Calculations on a parallel bilayer of H-WTe2 on SnS2 in AbC AbA stacking (sites lettered from the bottom, anions in capitals, strained to a common lattice) with HSE06 on r2SCAN+rVV10 geometries (remark: not checked against measurements) yield a K-point valence band edge referenced to the upper vacuum level of -5.055 eV, a share of the VBM partial charge density in layer 1 from the bottom of 0.00 %, a share of the VBM partial charge density in layer 2 from the bottom of 100 %, a conduction band minimum at M relative to the top vacuum level of -4.768 eV, a projected weight of the lowest-energy conduction band state on layer 1 from the bottom of 95 % and a projected weight of the lowest-energy conduction band state on layer 2 from the bottom of 5 %.

With r2SCAN+rVV10//rev-vdW-DF2, we obtain for NH2NH adsorbed on Ir(211) precovered with 12.8 F per nm² (1.09 nm² cell) (remark: the same calculation in rev-vdW-DF2 missed its lab check on clean surfaces) a formation energy relative to NH₃(g) and H₂(g) of -0.08 eV and an adsorption energy penalty vs. the clean surface (positive = weaker binding) of -0.07 eV.

Calculations on atomic N on the stepped Ru(10-15) surface (the most weakly bound atom of an adsorbed layer of 9.9 N atoms/nm² (10 per cell), with the others left on the surface, most stable site) with rev-vdW-DF2 (remark: metastable, as a structure with two adatoms bonded lies lower) yield a max. host atom displacement (combined effect of all N in the cell) of 0.32 Å and a substrate distortion energy E_dist per cell from all nitrogen atoms combined of 2.31 eV.

With PBEsol on HSE06 geometries, we obtain for a Cu(Hf) center in zircon-type HfSiO₄ (charge -1, spin 1, about C2v symmetry, nucleus: Si with 4 O at 1.61 to 1.63 Å, 2.67 Å from the atom with the most spin) an integrated spin magnetization in the atom's Voronoi volume of 0.001 electrons.

Calculations on Fe_5 on TiN(111):O, with O in all sites of the next N layer (lowest form found, unreacted with the surface) with r2SCAN+rVV10 (remark: this method missed its lab check; a larger cell may hold a lower, longer shape; rests on an intact structure that is metastable against reacting with the surface; an idealized termination) yield a fragmentation energy into adsorbed clusters of 3 and 2 atoms of 1.48 eV.

Calculations on atomic H adsorbed on Al-terminated θ-CuAl2(001) precovered with 19.2 H per nm² (1.46 nm² cell) with optB88-vdW//rev-vdW-DF2 (remark: the same calculation in rev-vdW-DF2 missed its lab check on clean surfaces) yield a formation energy relative to H₂(g) of -0.16 eV and an adsorption energy penalty vs. the clean surface (positive = weaker binding) of -0.02 eV.

With r2SCAN, we obtain for an O atom (bonded to 4 Zn; 2.70 Å from the defect) at interstitial H (charge +1; as a hydroxyl; nearest metals Zn at 2.3 Å, Zn at 2.5 Å, Zn at 2.5 Å, Zn at 2.6 Å and Zn at 2.7 Å) in amorphous GaZnO_x (Ga/Zn = 1/5) (remark: such values missed their lab check; a learned potential made the glass) a ¹⁷O NMR quadrupolar coupling parameter C_Q of -1.09 MHz and a quadrupolar asymmetry of 0.75.

Calculations on a Tc(Mg) center in rocksalt MgO (net spin 3 μB at charge +2 and 2 μB at charge +1) with HISS (remark: this method missed its lab check) yield a double donor level (2+/1+) above Ev of 3.39 eV and a double donor level (2+/1+) below Ec of 4.42 eV.

With r2SCAN+rVV10//rev-vdW-DF2, we obtain for the reaction Rh(CH₂CHCH₂)(CO)₂(g) + 21/4 O₂(g) → Rh(cr) + 5 CO₂(g) + 5/2 H₂O(g) (remark: this method missed its lab check, putting depositions too far uphill) an electronic energy of reaction of -23.07 eV, a reaction free energy ΔG(T = 200 °C, pi = 1 bar for each gas) of -23.30 eV, a reaction free energy ΔG(T = 300 °C, pi = 1 bar for each gas) of -23.39 eV and a reaction free energy ΔG(T = 400 °C, pi = 1 bar for each gas) of -23.47 eV.

Calculations on a Co(Hf) center in hafnium zirconium oxide (HfZrO₄) in Pc, monoclinic (polar orthorhombic phase, Hf and Zr in alternate (001) planes, charge -3, spin 1, about C1 symmetry, nucleus: Hf with 8 O at 2.03 to 2.88 Å, 4.7 Å from the atom with the most spin) with PBEsol on HSE06 geometries yield an integrated spin magnetization in the atom's Voronoi volume of 0.000 electrons.

With HSE06, we obtain for S on Si's site next to Zn on Si's site in diamond cubic Si in Fd-3m (charge +1, spin 1/2, about Cs symmetry, nucleus: Si with 4 Si at 2.35 to 2.36 Å, 3.81 Å from the atom with the most spin, mean of 2 alike, the higher in isotropic coupling's size of 2 such) (remark: probably depends on the cell's size; the isotropic part lacks core polarization) a Si-29 contact hyperfine constant of -5.64 MHz and an anisotropic part b of the silicon-29 hyperfine interaction (where A∥ = a + 2b) of -3.00 MHz.

Calculations on a Ga vacancy with added 3 H near the interface of SiO2 on the polar faces of GaN (3.3 Å into the GaN from interface 1, the Ga face, (0001), of GaN against SiO2) with r2SCAN (remark: one site in one model; a broken-symmetry spin state; not checked against measurements) yield a passivation energy gain relative to 3 free H atoms (positive = bound), for charge +1 both with and without the added atoms of 13.72 eV.

Calculations on a nearest-neighbor B(Ga)–As(Ga) pair in zincblende GaAs in F4̄3m, cubic (charge +1, Cs symmetry, local vibrational mode: the 2nd highest of 3) with r2SCAN yield a kinetic energy distribution (KED) fraction for the B atom in the defect of 0.93, a fraction of the mode's kinetic energy on an As atom 2.17 Å from the defect's B (larger fraction of 2 such atoms) of 0.03, a fraction of the mode's kinetic energy on an As atom 2.17 Å from the defect's B (smaller fraction of 2 such atoms) of 0.02 and a displacement angle θ relative to ⟨110⟩ (defect B) of 1 degrees.

Calculations on a Ga atom (with a share of the trapped electrons; neighbours O at 1.81, 1.98 and 2.02 Å; nearest metal Ga at 2.32 Å; 2.51 Å from the defect) at an O vacancy holding one H (charge -1; as H on metal; the missing O was bonded to 3 Ga; nearest metals Ga at 1.8 Å, Ga at 1.8 Å, Ga at 2.5 Å, Ga at 3.4 Å and Ga at 3.7 Å) in amorphous Ga-Zn oxide (Ga:Zn = 5:1) with LAK on r2SCAN geometries (remark: such values missed their lab check; a learned potential made the glass; metals trap two of the electrons) yield a ⁷¹Ga NMR quadrupolar coupling parameter C_Q of -37.0 MHz and a quadrupolar asymmetry of 0.34.

Calculations on the ligand-exchange pathway from RuF₅ + SiCl₄ to RuClF₄ + SiCl₃F in the gas phase with r2SCAN-D4//ωB97X-D3(BJ) (remark: not checked against measurements) yield a 298 K activation enthalpy along the spin-quartet route from the free reactants of -39.5 kJ mol⁻¹.

Calculations on the aqueous cleavage of the Ge-O bond of Ge(GeH3)3-OH (a cluster model of germanium) by water (3 further explicit waters, in pure water, associative path) with ωB97M-V/SMD//B3LYP-D4 (remark: this method missed its lab check) yield a complexation free energy at 25 °C (reactant complex minus separated reactants) of 12.5 kJ mol⁻¹, a free energy of the adduct intermediate relative to the isolated reactants at 25 °C of 106.8 kJ mol⁻¹ and a relative free energy of the product complex (PC) at 25 °C, with the sum of the isolated reactants set to zero of 14.0 kJ mol⁻¹.

With HSE06, we obtain for a nearest-neighbor S(O)–S(O) pair in baddeleyite-type HfO₂ (charge +1, spin 1/2, on the O site with 3 Hf at a mean 2.08 Å and the O site with 3 Hf at a mean 2.08 Å, about C1 symmetry, nucleus: O with 4 Hf at 2.08 to 2.27 Å, 6.97 Å from the atom with the most spin) (remark: this charge is never the stable one) a ¹⁷O A-tensor eigenvalue of smallest magnitude of -4.64 MHz, an oxygen-17 hyperfine interaction tensor eigenvalue with the middle absolute value of -4.69 MHz, a ¹⁷O HFC principal value Aii (greatest in magnitude) of -9.24 MHz and a core correction A1c to the ¹⁷O Fermi-contact hyperfine coupling of 1.14 MHz.

Calculations on brittle cleavage along a (100) sheet of Ca solutes occupying Mo lattice sites in Mo in Im3̄m, cubic (2.52 Ca per nm² or 1 per 4 primitive cells of the plane, neutral cell, cut between atomic planes 1.58 Å apart, with Ca on the relaxed surface after cleaving) with r2SCAN (remark: r2SCAN probably overstates the clean faces' magnetism) yield a q_Bader(Ca) of 1.27 e, a nearest Ca–Mo separation of 3.25 Å and a z(Ca) − z(topmost host atom) of 0.99 Å.

Calculations on an O atom (neighbours Ga at 1.85 Å (which has 4 O), Zn at 2.07 Å (5 O), In at 2.12 Å (4 O); 3.01 Å from the defect) at an O vacancy (charge 0; the missing O was bonded to 3 In and 1 Ga; nearest metals Ga at 1.7 Å, In at 1.9 Å, In at 2.4 Å, In at 2.9 Å and In at 3.5 Å) in amorphous InGaZnO_x (In/Ga/Zn molar ratio 10/1/1) with r2SCAN ΔSCF (remark: not checked against measurements; a learned potential made the glass) yield an O 1s core-level binding energy shift relative to the O average in the defect-free film of 0.46 eV.

Calculations on defective BaZrO₃ in the perovskite structure with 1 O vacancy and 1 Zr-site Mg per 8 f.u. (lowest arrangement found, stress-free, space group P4mm, pseudocubic axes a ≤ b ≤ c) with PBEsol on r2SCAN+rVV10 geometries (remark: not checked against measurements; its symmetry isn't settled) yield an average Born effective charge of Ba along the a axis of 2.67 e, a bb component of the Born effective charge tensor averaged over Ba sites of 2.67 e, a mean Ba Born charge Z* parallel to the c axis of 2.83 e, an average Born effective charge of Zr along the a axis of 5.83 e, a bb component of the Born effective charge tensor averaged over Zr sites of 5.83 e and a mean Zr Born charge Z* parallel to the c axis of 5.63 e.

Calculations on Ag on Zn's site next to S on O's site in wurtzite ZnO in P63mc (in its lowest form at each charge) with HSE06 (remark: not checked against measurements) yield an Ω_rel for q = -1 with EF at the valence-band maximum of 17.4 Å^3, a V_rel (q = -1, EF = CBM) of 14.8 Å^3, a ∂E^f/∂ε_biax, (001) plane, tensile ε > 0, q = -1, EF = VBM of -153 meV/%, a rate of change of the formation energy with uniaxial-stress tensile strain along [100], q = -1, Fermi energy at the valence band edge, lowest value over orientations of -52 meV/% and a strain coefficient of the formation energy (tension positive) for uniaxial loading along [100] with free lateral relaxation, most positive over orientations, charge -1, Fermi level at EV of -39 meV/%.

Calculations on an O vacancy with added OH near the Si₄O₅N₂/Si(001) interface (0.3 Å into the amorphous Si4O5N2 from interface 1) with HISS (remark: one site in one model; shallow levels aren't counted; a lower structure may be missing; a nearby site is lower; a lower state of another sort isn't counted; its depth differs with its charge) yield a stable defect charge at EF − EV = 0, with EV that of Si of 1 e and a thermodynamically stable charge state for EF at the Si CBM of -1 e.

Calculations on Zn_6 on α-Al₂O₃(0001) with 15.3 μ-OH per nm² (hydroxylated surface) (unreacted with the surface) with PBEsol (remark: the same calculation in r2SCAN+rVV10 missed its lab check; the flat form isn't level) yield a heaped or upright minus flat-lying energy difference of -0.30 eV.

Calculations on a C atom (in C4H12NSi; bonded to 3 H and Si; one of 2 alike) of reacted SiMe3(NMe2) (split into C4H12NSi (on C) and CH3 (on C)) on clean diamond(100) in the symmetric-dimer (2×1) structure (coverage 0.99 per nm²) with HSE06 ΔSCF on r2SCAN+rVV10 geometries (remark: its lab check passed, but had no case like this; other products may be lower) yield a BE(C 1s) relative to E_vac of the surface prior to adsorption (single-line experimental calibration) of 289.77 eV and a C 1s binding energy shift relative to the substrate peak of -1.23 eV.